Task: estimate the r2SCAN+U result for the (0 0 1) face of Ca4Mn2O7 (No. 64) (outermost layer O, subsurface Ca2MnO2, from the bulk band edges).
Answer: IP 4.81 eV

Q: What does r2SCAN with HSE06 band edges give for a sulfur monovacancy (V_S) in IrSiS (No. 14) (in the growth environment that most promotes this defect) (remark: further charges may be stable)?
A: The formation energy ΔEf with the Fermi level at the center of the bandgap is 2.93 eV.

Task: estimate the hybrid DFT (HSE06) result for a random alloy of LuNi0.25Fe0.75O3 (No. 62).
Answer: calculated band gap 2.13 eV

Q: What does hybrid DFT (HSE06) give for a random alloy of Sr0.333Ca0.667Ta2O6 (Pnma)?
A: The bandgap calculated with spin–orbit coupling (SOC) is 5.03 eV and the calculated bowing constant of the band gap is -0.01 eV.

Q: What does DFT (r2SCAN) give for the (0 0 1) face of Fe2Al3 (No. 139) (outermost layer Al, subsurface Fe)?
A: The surface energy γ is 1.21 J m⁻².

Task: estimate the DFT (r2SCAN) result for the (0001) surface of sudburyite (PdSb) (P63/mmc) (ending in half a plane of Sb over Pd).
Answer: surface energy γ 1.02 J m⁻²

Q: What does r2SCAN+rVV10 with HSE06 band edges give for interstitial H in HgCd2Se3 (Cc) (in the growth that favours it most)?
A: The formation energy ΔEf with the Fermi level at the center of the bandgap is 1.23 eV.

Q: What does DFT (r2SCAN) give for the (01-12) surface of Ti2FeNiSb2 (R3m) (ending in 2 Ti over FeNi)?
A: The vacuum work function is 3.60 eV.

Task: estimate the DFT (r2SCAN) result for the (20-1) surface of Hf3Zr2Fe2 (C2/m) (ending in half a plane of Zr over Hf).
Answer: outward displacement of the outermost Zr atoms relative to the slab centre -0.33 angstrom

Q: What does DFT (r2SCAN) give for a self-trapped electron in tetragonal scheelite bismuth vanadate?
A: The EST is 0.42 eV, the level position below the CBM is 1.08 eV, the distortion energy E_dist is 0.66 eV and the activation energy for hopping is 0.21 eV.

Task: estimate the DFT (r2SCAN) result for the (1 0 0) face of Sc5As2Se (No. 62) (outermost layer a half layer of Sc, subsurface Se and, on the other side, outermost layer a half layer of Sc, subsurface 2 As).
Answer: mean specific surface energy 1.23 J m⁻² and azimuthally averaged mean surface stress (tensile > 0) 1.6 N/m

Q: What does DFT (r2SCAN) give for a self-trapped hole in pseudowollastonite (calcium metasilicate) (No. 15)?
A: The EST is 1.05 eV, the height of the level above the top of the valence band is 2.76 eV, the distortion energy E_dist is 1.71 eV and the activation energy for hopping is 0.66 eV.